Calculated properties

TASK on r²SCAN+rVV10 geometries gives a shorted metal-ferroelectric-metal structure of Pca2_1 Hf0.5Zr0.5O2(001) with Ta-terminated TaN(111) as top and bottom electrodes (8 cation planes across the film, ordered alloy, misfit taken up by straining the rock-salt TaN, abrupt single-domain approximation, P measured from cubic fluorite, 1/2 O inserted per terminal cation at the top interface, downward polarization) (remark: the same calculation in HSE06 missed its lab check; an electrode reconstructed) an EC − EF at the interface that the polarisation points away from of 0.95 eV, a φBn at the interface where P points from the film into the electrode of 2.14 eV, a p-type SBH (polarization away from the interface) of 4.42 eV and a hole Schottky barrier height with polarization pointing toward the interface of 3.22 eV.
LAK on r²SCAN geometries gives an O atom (bonded to 1 In and 2 Ga; 1.79 Å from the defect) at interstitial H (charge -1; as a hydroxyl; nearest metals Ga at 2.4 Å, In at 2.6 Å, Ga at 2.7 Å, Ga at 2.9 Å and Ga at 2.9 Å) in amorphous ternary oxide containing indium and gallium in a mole ratio of 1 to 5 (remark: such values missed their lab check; a learned potential made the glass; metals trap two of the electrons, and in HSE06 such forms are almost never as stable as charge +1) a ¹⁷O QCC (C_Q) of -3.47 MHz.
harmonic transition-state theory on r²SCAN+rVV10//rev-vdW-DF2 predicts that AlH(CH3)2(ads) → AlH(CH3)(ads) + CH3(ads) on Al3Ti(110) (Al termination, Br precoverage 8.6 nm⁻²) (1.4 nm² surface supercell) (remark: the same calculation in rev-vdW-DF2 missed its lab check on clean surfaces' barriers; the layer has a lower arrangement that the search missed; the barrier may be far too high, as the path may not begin at the reactant's lowest pose; the surface itself rearranges; counts from the reactant's rearranged layer; may include a further rebuilding of the surface; only an estimate, as no saddle converged) has a base-10 logarithm of the reaction probability per incident gas molecule at 300 °C, if not blocked by the layer of -12.1.
r2SCAN gives a Zn atom (bonded to 4 O at 1.96 to 2.07 Å) in amorphous In-Ga-Zn oxide (In:Ga:Zn = 1:1:2) (defect-free, quenched sample 8) (remark: such values missed their lab check; a learned potential made the glass) a ⁶⁷Zn NQCC (C_Q) of 11.3 MHz and an EFG asymmetry parameter η of 0.88.
HSE06 gives the complex formed by hafnium-site lanthanum and hafnium-site yttrium in ferroelectric orthorhombic HfO2 (charge -1, spin 1/2, about C1 symmetry, nucleus: Hf with 7 O at 2.04 to 2.23 Å, 3.02 Å from the atom with the most spin) (remark: this charge is never the stable one; the electron may be partly the host's own; the isotropic part lacks core polarization) a principal component of A(¹⁷⁷Hf) with the smallest absolute value of -6.11 MHz, a principal component of A(¹⁷⁷Hf) with the second-largest magnitude of -6.37 MHz and a ¹⁷⁷Hf principal hyperfine coupling constant (largest in magnitude) of -7.06 MHz.
rev-vdW-DF2 on r²SCAN+rVV10 geometries gives one Xe atom in a-Si:H supercell of composition H12Si108 (hydrogen atomic fraction 10%) (most favorable site in one cell, center to nearest glass atom 2.13 Å before insertion, shortest contact after insertion 2.62 Å for Xe–H) (remark: not checked against measurements; a learned potential made the glass) an insertion energy (from the gas phase, negative when bound) of 0.56 eV.
PBEsol ΔSCF on HSE06 geometries predicts that a Ga atom (bonded to 3 N at 1.94 to 1.97 Å and 1 S at 2.27 Å; bonded to the added S; 1.5 Å into the Al0.25Ga0.75N from the interface at the N face (000-1) of Al0.25Ga0.75N) at an N dangling bond (backed by three Ga) with S in place of the N (charge 0; 0.5 Å into the Al0.25Ga0.75N from the interface at the N face (000-1) of Al0.25Ga0.75N) in a stack of Al2O3 film on the Al0.25Ga0.75N(0001) substrate (remark: atoms' shifts narrowly missed their lab check; one small model of the interface; the glass has partly ordered) has a ΔEB(Ga 2p) with respect to the mean EB inside the Al0.25Ga0.75N without the defect of 0.29 eV, a gallium 2p chemical shift excluding final-state screening, referred to the average photoemission line inside the Al0.25Ga0.75N without the defect of 0.37 eV and a Ga 2p final-state shift vs. the average peak position in the interior of the pristine Al0.25Ga0.75N of -0.08 eV.
LAK on r²SCAN geometries predicts that rutile GeO2:F (P42/mnm) with F_O on 3.12% of O sites, 2.2×10²¹ cm⁻³ (periodic dopants in charge state q = 0, undoped lattice parameters from r2SCAN, w/o SOC) (remark: the same calculation in HSE06 missed its lab check) has a calculated bandgap shift upon doping, measured between the host-like band edges of -0.094 eV.
PBEsol gives the band of the antisymmetric Hf-N stretch of N bonded to two C and Hf (mixed with the rock of CH3 bonded to N; symmetric N-C stretch of CH3 bonded to N; one mode per cell) at the reacting site after the step Zn-O-H* + Hf(NMe2)4 → Zn-O-Hf(NMe2)3* + HNMe2 (earlier: ZnMe2 binds at O-H and loses Me as CH4, then H2O replaces the grafted group's Me with OH, releasing CH4) on α-cristobalite SiO2(101) surface with 4.9 single silanol groups per nm² (1.6 nm² supercell) (remark: the product may have lower forms) an average length of the bonds undergoing the stretching vibration of 2.020 Å.
LAK on r²SCAN geometries predicts that a Zn atom (bonded to 4 O; 3.72 Å from the defect) at interstitial H (charge +1; as a hydroxyl; nearest metals Ga at 2.3 Å, Ga at 2.4 Å, Ga at 2.6 Å, Zn at 2.6 Å and Zn at 3.0 Å) in amorphous ternary oxide containing gallium and zinc in a mole ratio of 2 to 1 (remark: such values missed their lab check; a learned potential made the glass) has a ⁶⁷Zn NQCC (C_Q) of 24.9 MHz.
r2SCAN predicts that a Ga atom (with a share of the trapped electrons; neighbours O at 1.81, 1.85, 1.87 and 1.94 Å; nearest metal Ga at 2.77 Å; 3.61 Å from the defect) at an O vacancy (charge 0; the missing O was bonded to 3 Ga; nearest metals Ga at 2.1 Å, Ga at 2.1 Å, Ga at 2.3 Å, Ga at 3.0 Å and Ga at 3.2 Å) in a-Ga2O3 (remark: not checked against measurements; a learned potential made the glass; with the core hole its sign may differ) has an initial-state Ga 1s core-level binding energy shift relative to the Ga average in the defect-free film of -0.57 eV and a Ga 1s binding energy shift in the initial-state approximation, relative to the same atom without the defect of 0.11 eV.
r²SCAN+rVV10 predicts that a lone V adatom on an octahedrally coordinated (1T) SnS2 monolayer (remark: this method missed its lab check on metal adatoms; may depend on the cell and k-mesh) has an adatom adsorption energy, E_ads = E(slab+atom) − E(slab) − E(atom) of -4.544 eV.